Within r2SCAN+rVV10, 2H-WS2 (P63/mmc) with Os on 4.17% of the W sites (7.7×10²⁰ cm⁻³) (bulk layered crystal, periodic array of neutral dopants, at the undoped r2SCAN+rVV10 lattice, site symmetry mm2) (remark: not checked against measurements) is found to have a fractional change in the c lattice constant if the supercell were relaxed of -0.065 %, a basal-plane strain upon cell relaxation of 0.088 %, a relative change in lattice parameter per unit dopant concentration of 0.48 Å^3 and a computed strain-only band gap change ΔEg on doping of -0.004 eV.